Calculated properties

zinc-blende AlAs (F-43m), Si(Al) defect, +1 charge state, excluding phonon scattering by free carriers / HSE06 (partly with r²SCAN force constants) + T-matrix and Boltzmann transport (remark: the same calculation in r2SCAN missed its lab check on dopants that give free carriers; the defect's scattering is probably a little low) / phonon thermal conductivity at 300 K and a defect density of 1 × 10¹⁷ cm⁻³ 100 W/(m K) / phononic thermal conductivity at 300 K with 1 × 10¹⁸ defects per cubic centimeter 99.6 W/(m K) / phonon thermal conductivity at 300 K and a defect density of 1 × 10¹⁹ cm⁻³ 95.8 W/(m K) / κph (T = 300 K, N_def = 1 × 10²⁰ cm⁻³) 74.6 W/(m K) / κ_lat(300 K) at a defect concentration of 1×10²¹ cm⁻³ 38.8 W/(m K)
amorphous indium gallium zinc oxide with an atomic ratio of In:Ga:Zn = 5:1:3, In atom (bonded to 6 O; 3.67 Å from the defect) at interstitial H (charge -1; as H on metal; nearest metals Zn at 1.7 Å, In at 1.9 Å, In at 2.9 Å, Zn at 3.1 Å and In at 3.5 Å) / DFT (r2SCAN) (remark: not checked against measurements; a learned potential made the glass; usually not the lowest form at this charge; includes a lasting rearrangement of the glass; without the cell's charged background, about 0.2 eV higher per unit of positive charge; with the core hole its sign may differ) / initial-state contribution to the In 1s binding energy shift from the average over In atoms in the defect-free film -0.09 eV / change in the atom's initial-state In 1s binding energy on introducing the defect 0.12 eV
isolated Cu atom on Ru(0001) precovered with 1/4 monolayer of S / r²SCAN+rVV10 (remark: not checked against measurements; the added element's arrangement is assumed) / adatom migration barrier for hopping in the most favourable direction 0.235 eV
Al-for-Ta substitution in amorphous Ta40W35Si25, unweighted average over sites / PBEsol on r²SCAN geometries (remark: not checked against measurements; a learned potential made the glass; only 2 sites gave a value; sites were chosen for an easy hop of the host's atom) / binding energy to a neighboring Ta vacancy (positive = attractive) 0.07 eV / barrier to jump into a neighbouring Ta vacancy 0.08 eV / ΔEa vs Ta self-diffusion, vacancy hop (barrier difference − binding) -0.86 eV
aqueous-phase scission of the silicon–oxygen bond in Si(OSiH3)(OH)2-OSiH3 (a molecular model for SiO2) by HF, no further explicit waters, etchant at 1 mol/L, an alternative to the lowest path found, associative path / DLPNO-CCSD(T)/CBS//B3LYP-D4 plus ωB97M-V/SMD solvation (remark: this method missed its lab check) / ΔG‡ at 25 °C (maximum rise in G from the reactants or any prior minimum) 110.8 kJ/mol
bare W(110), bis(ethylbenzene)molybdenum adsorbed on a full inhibitor layer of aniline (bound by aniline → C6H6N* + ½ H2; 2.0 per nm²), 1.48 nm² cell, gas at 10 Pa / transition-state theory on rev-vdW-DF2//r²SCAN+rVV10 (remark: not checked against measurements; a structure isn't fully relaxed; with estimated vibrations) / log10(equilibrium coverage) of the molecularly adsorbed species at 250 °C, as a fraction of sites and with reactions neglected -5.7
ScGe2 (Cmcm), r2SCAN structure, axes c < a < b / r²SCAN+SOC / areal ballistic conductance for transport normal to the (001) plane 0.705 ×10¹⁵ S/m² / areal ballistic conductance for transport normal to the (100) plane 0.592 ×10¹⁵ S/m² / areal ballistic conductance for transport normal to the (010) plane 0.437 ×10¹⁵ S/m² / areal ballistic conductance for transport normal to the (110) plane 0.586 ×10¹⁵ S/m² / areal ballistic conductance for transport normal to the (101) plane 0.630 ×10¹⁵ S/m² / areal ballistic conductance for transport normal to the (011) plane 0.700 ×10¹⁵ S/m²
gaseous SnHI2⁺, singlet, cation of: hydridodiiodotin / ωB97X-D3(BJ) / E_ZPE 0.220 eV